First-principles data

OFR2 gives a neutral C interstitial in Ga5PdLa (space group P4/mmm, no. 123) (28 atoms per supercell) a N(E) within ~0.4 eV of EF of 0.357 states/eV per atom. HSE predicts that Pt14MoNb (space group P4/mmm, no. 123) has a N(E) within ~0.4 eV of EF of 0.634 states/eV per atom. HSE06+D3(BJ) predicts that vanadium on the Nb site (site 2 of 2) in ordered NbWS2.5Te1.5 (space group P3m1, no. 156) (site fraction 1/6) has a N(E) within ~0.4 eV of EF of 0.170 states/eV per atom and a largest on-site spin moment of 1.650 μB. mBEEF predicts that a neutral Ag vacancy (13-fold site) in Ag7Pd2 (space group P-62m, no. 189) (27 atoms per supercell) (remark: doubtful) has a N(E) within ~0.4 eV of EF of 0.284 states/eV per atom. GGA-PBEsol gives Ru substituting for Rh in MnRhP (space group P31m) (1 in 9) a N(E) within ~0.4 eV of EF of 0.574 states/eV per atom, a spin polarization ratio near the Fermi energy of -41.02 %, a total magnetization of the cell of 28.32 μB and a largest on-site spin moment of 3.192 μB. r²SCAN+SOC gives Hf on the Ta site in Ni5Ta (space group Cmmm, no. 65) (site fraction 1/6) a N(E) within ~0.4 eV of EF of 0.905 states/eV per atom. AM05 gives W on the In site in indium(II) telluride (space group Fm-3m, no. 225) (site fraction 1/16) a N(E) within ~0.4 eV of EF of 0.425 states/eV per atom. TPSS predicts that C on the B site in Ni4YB (space group P6/mmm, no. 191) (doped with 25% carbon) has a N(E) within ~0.4 eV of EF of 0.557 states/eV per atom. BEEF-vdW predicts that a neutral O vacancy in TaTiSr2O6 (space group Fm-3m, no. 225) (30 atoms per supercell) has a N(E) within ~0.4 eV of EF of 0.300 states/eV per atom. GGA-PBEsol predicts that Al on the Sn site (next to 6 Ag and 6 Sn) in Sn3Ag7Au2 (space group Amm2, no. 38) (site fraction 1/9) has a N(E) within ~0.4 eV of EF of 0.301 states/eV per atom. r²SCAN gives Ta on the vanadium site in AuPdV2S4 (space group P-3m1, no. 164) (site fraction 1/8) a N(E) within ~0.4 eV of EF of 0.403 states/eV per atom. r²SCAN predicts that a neutral Hf vacancy in HfNb2V3N6 (space group P3m1) (48-atom cell) has a N(E) within ~0.4 eV of EF of 0.356 states/eV per atom. HSE12s predicts that D022 niobium trialuminide has a N(E) within ~0.4 eV of EF of 0.127 states/eV per atom. r²SCAN-L gives PdSrP (space group I41md, no. 109) a N(E) within ~0.4 eV of EF of 0.450 states/eV per atom. r²SCAN+rVV10 predicts that Sb substituting for Si in V5Si3 (space group P63/mcm) (1 in 12) (remark: doubtful) has a N(E) within ~0.4 eV of EF of 0.699 states/eV per atom, a spin polarization ratio near the Fermi energy of -1.22 %, a total magnetization of the cell of 0.289 μB and a largest on-site spin moment of 0.917 μB. HSE gives Ge on the Si site in AgSrSi (space group P63/mmc, no. 194) (site fraction 1/8) a N(E) within ~0.4 eV of EF of 0.563 states/eV per atom. r²SCAN predicts that Ga on the Sn site in SnAu4Ca3 (space group R-3m, no. 166) (site fraction 1/4) has a N(E) within ~0.4 eV of EF of 0.374 states/eV per atom. optPBE-vdW predicts that Ba on the Sr site (site 2 of 2) in BiSr3O6 (space group R-3, no. 148) (doped with 16.7% barium) has a N(E) within ~0.4 eV of EF of 1.117 states/eV per atom. r²SCAN gives ZrTiN (space group Pmmn) a N(E) within ~0.4 eV of EF of 0.664 states/eV per atom. r²SCAN predicts that a neutral Mo-on-W antisite defect (next to 12 Co, 1 Mo and 3 W) in Co8MoW2Nb (space group P3m1, no. 156) (36 atoms per supercell) (remark: doubtful: a missing or small moment may come from starting with too little spin, or none) has a N(E) within ~0.4 eV of EF of 1.413 states/eV per atom. r²SCAN predicts that Ge on the Bi site in CuAu-type BiLi (site fraction 1/16) has a N(E) within ~0.4 eV of EF of 0.337 states/eV per atom. GGA-PBEsol gives ordered Hf1.5Zr0.5IrGa3 (space group R3m, no. 160) a N(E) within ~0.4 eV of EF of 0.620 states/eV per atom and a mixing enthalpy with respect to R-3m Hf2IrGa3 and R-3m Zr2IrGa3 of 0.289 meV/atom. GGA-PBEsol gives Pb on the P site (site 1 of 4) in CrSi4P4 (space group P1, no. 1) (site fraction 1/16) a N(E) within ~0.4 eV of EF of 0.253 states/eV per atom, a total magnetization of the cell of 8.995 μB and a largest on-site spin moment of 2.069 μB. r²SCAN+D3(BJ)-ATM gives Ge on the In site in InPd3 (space group Pm-3m, no. 221) (site fraction 1/8) a N(E) within ~0.4 eV of EF of 0.683 states/eV per atom. GGA-PBEsol predicts that Pb on the Nb site in CrNbN (space group P4/nmm, no. 129) (site fraction 1/8) has a N(E) within ~0.4 eV of EF of 0.484 states/eV per atom. r²SCAN gives Ca3IrIn3Ge2 (space group P31m) a N(E) within ~0.4 eV of EF of 0.492 states/eV per atom. r²SCAN+SOC gives ordered Ta0.2Nb1.8C (space group P3m1, no. 156) a N(E) within ~0.4 eV of EF of 0.378 states/eV per atom. HLE17 predicts that a neutral La vacancy in La2Mg6Si3 (space group P31m, no. 157) (66 atoms per supercell) has a N(E) within ~0.4 eV of EF of 0.698 states/eV per atom. MVS gives Cr on the Nb site in Au2Nb (space group P6/mmm, no. 191) (site fraction 1/9) a N(E) within ~0.4 eV of EF of 0.422 states/eV per atom, a spin polarization ratio near the Fermi energy of 11.36 %, a total magnetization of the cell of 3.174 μB and a largest on-site spin moment of 3.823 μB. HSE gives Fe4ZrCaSi4 (space group P4/mmm, no. 123) a N(E) within ~0.4 eV of EF of 0.285 states/eV per atom, a spin polarization ratio near the Fermi energy of -30.21 % and a largest on-site spin moment of 1.295 μB. GGA-PBEsol predicts that Zn on the Ir site in L12 Ir3Nb (site fraction 1/24) has a N(E) within ~0.4 eV of EF of 0.431 states/eV per atom. WC gives As on the Si site (next to 2 Nb, 4 Pd and 3 Ti) in Pd2NbTiSi2 (space group Pmn21, no. 31) (doped with 12.5% arsenic) (remark: doubtful: the average over energy may be far from the value at the Fermi level itself, and can even change the other way) a N(E) within ~0.4 eV of EF of 0.592 states/eV per atom.